Q: What does rev-vdW-DF2 give for tetragonal TaVSe5 (I4mm, No. 107)?
A: The DOS within ~0.2 eV of EF is 0.693 states/eV per atom.

Q: What does SevenNet-l3i5 (machine-learned potential) give for K2S2O4ClF (Pm) (-3% uniaxial strain along [100], other dimensions held)?
A: The E(ε) − E(0) is 1.249 meV per atom and the applied uniaxial stress (σ > 0 for tension) is -0.631 GPa.

Q: What does r2SCAN give for tetragonal TiWO5 (I4mm, No. 107) (with the lattice vectors of HfWO5)?
A: The mean nearest-neighbour distance is 1.894 Å and the average distance from the Ti site to its 5 nearest neighbors is 1.964 Å.

Task: estimate the PBE result for trigonal InAl3N4 (P3m1, No. 156) (remark: without LO-TO splitting).
Answer: highest Γ-point phonon frequency 793 cm⁻¹

Q: What does LDA give for hexagonal Ti4ZnSnN2 (P-6m2, No. 187) ((0001) in-plane biaxial strain of -0.5%)?
A: The length of lattice vector a is 3.003 Å, the c is 13.27 Å, the D_calc is 6.464 g/cm3, the mean nearest-neighbour distance is 2.242 Å, the shortest center-to-vertex distance in the N coordination polyhedron is 2.044 Å and the largest N–ligand distance in the first coordination shell is 2.072 Å.

Q: What does GLLB-SC give for orthorhombic BaSrHf2O6 (Imm2, No. 44) (under 20 GPa pressure) (remark: doubtful)?
A: The directional harmonic mean hole mass ⟨1/mh*⟩⁻¹ is 0.940 m_0.

Q: What does r2SCAN give for Sn3SiC2 (P3m1) (-2.4% biaxial strain in the (0001) plane)?
A: The DOS within ~0.2 eV of EF is 0.240 states/eV per atom.

Q: What does PBE give for orthorhombic WMo (Cmmm, No. 65) ((010) in-plane biaxial strain of +2%)?
A: The largest W–ligand distance in the first coordination shell is 2.804 Å and the (010) out-of-plane strain is -1.775 %.

Task: estimate the PBE+D3(BJ) result for melonite (NiTe2) ((10-10) in-plane biaxial strain of +1.5%).
Answer: lowest zone-center optical phonon frequency (negative if imaginary) 76.35 cm⁻¹

Task: estimate the LDA result for tetragonal Ti2Pd3AlI2 (I-4m2, No. 119).
Answer: V/N 20.0 Å3/atom

Q: What does PBEsol give for orthorhombic MnFePtNi5 (Immm, No. 71)?
A: The length of lattice vector a is 7.115 Å, the b-axis lattice constant is 7.162 Å, the c is 7.164 Å, the D_calc is 10.90 g/cm3 and the mean nearest-neighbour distance is 2.478 Å.

Q: What does PET-OMat-S (machine-learned potential) give for tetragonal La2NiInSb4 (P-4m2, No. 115) (remark: without LO-TO splitting)?
A: The highest Γ-point phonon frequency is 160 cm⁻¹.

Task: estimate the PBEsol result for monoclinic MnFe2 (C2/m, No. 12).
Answer: E_form -0.01 eV/atom

Task: estimate the PBEsol result for orthorhombic GaBAsSb (Pmm2, No. 25) (remark: doubtful).
Answer: DOS within ~0.2 eV of EF 0.064 states/eV per atom

Task: estimate the r2SCAN result for orthorhombic HfZrMo2Si2 (Pmc21, No. 26) ((001) in-plane biaxial strain of -1.6%).
Answer: V/N 16.3 Å3/atom

Task: estimate the PBEsol result for hexagonal TaNbIn2Se4 (P-6m2, No. 187) (under 1.5 GPa pressure).
Answer: DOS within ~0.4 eV of EF 0.366 states/eV per atom

Task: estimate the HSE06@PBE result for orthorhombic PbSrZr2O6 (Cmmm, No. 65).
Answer: calculated lowest direct bandgap 4.212 eV

Task: estimate the r²SCAN+rVV10 result for Sn5S3Se7 (Cm) (remark: doubtful: it includes the strain energy of another functional's geometry).
Answer: E_form -0.48 eV/atom

Q: What does LDA (VWN) give for MgO (Fm-3m) (remark: doubtful: it includes the strain energy of another functional's geometry)?
A: The relative energy vs. the R-3m polymorph is -62.22 meV per atom.

Task: estimate the r2SCAN result for monoclinic In6AlPAs6 (Cm, No. 8) ((010) in-plane biaxial strain of +2%).
Answer: length of lattice vector a 14.38 Å, b-axis lattice constant 4.196 Å, c 13.01 Å, D_calc 5.083 g/cm3, mean nearest-neighbour distance 2.596 Å and shortest center-to-vertex distance in the As coordination polyhedron 2.504 Å

Measurements on GaS (P63/mmc) find a formation enthalpy of -50 kcal/mol (298 K).
Q: What does MACE-MPA-0+D3(BJ) (machine-learned potential) give for GaS (P-6m2)?
A: The E_form is -0.74 eV/atom.

Q: What does SevenNet-0 (machine-learned potential) give for ScB3N4 (Pmm2) (remark: doubtful: it includes the strain energy of another functional's geometry)?
A: The E_form is -0.63 eV/atom.

Q: What does MACE-MPA-0 (machine-learned potential) give for Pb2HfTiO6 (P4mm) (+3% biaxial strain in the (001) plane)?
A: The E(ε) − E(0) is 16.08 meV per atom and the average in-plane normal stress (+ tensile, − compressive) is 6.249 GPa.

Q: What does PBEsol give for InGaCuO4 (R3m) (+2% uniaxial strain along [0001])?
A: The calculated Eg is 0.00 eV.

Q: What does PET-OMAD-S (machine-learned potential) give for cubic Mo6GaBi (Pm-3, No. 200)?
A: The lowest zone-center optical phonon frequency (negative if imaginary) is 111.4 cm⁻¹.

Task: estimate the PET-MAD-S 1.6+D3(BJ) (machine-learned potential) result for monoclinic Y2ScInN4 (C2/m, No. 12) (-2.4% axial strain in the [001] direction).
Answer: E(ε) − E(0) 6.657 meV per atom and applied uniaxial stress (σ > 0 for tension) -6.790 GPa

Q: What does LDA give for In2AlSb3 (I-4m2)?
A: The VRH shear modulus G is 24.97 GPa, the Hill Young's modulus EH is 64.21 GPa, the second-order elastic constant C11 is 88.37 GPa, the second-order elastic constant C12 is 23.36 GPa and the second-order elastic constant C13 is 38.66 GPa.

Q: What does WC give for orthorhombic Na2YTe2F (Cmmm, No. 65)?
A: The S-wave velocity of the polycrystalline material is 2.229 km s⁻¹ and the elastic Debye temperature θD is 243.6 K.

Task: estimate the PBE result for Fe6CoPt (P4/mmm) (-1.2% uniaxial strain along [110]).
Answer: magnetic moment 2.29 μ_B/atom

Task: estimate the PBE result for orthorhombic MnPtPd2Fe4 (Pmmm, No. 47).
Answer: V/N 13.8 Å3/atom

Q: What does PBEsol give for orthorhombic Ti2Nb3CN4 (Immm, No. 71) ((010) in-plane biaxial strain of -1.2%) (remark: doubtful)?
A: The E(ε) − E(0) is 7.457 meV per atom.

Task: estimate the PBEsol result for tetragonal AgCuGa2Se4 (I-4, No. 82).
Answer: length of lattice vector a 5.738 Å, c 11.21 Å, D_calc 5.641 g/cm3, mean nearest-neighbour distance 2.435 Å, shortest center-to-vertex distance in the Ga coordination polyhedron 2.438 Å and largest Ga–ligand distance in the first coordination shell 2.451 Å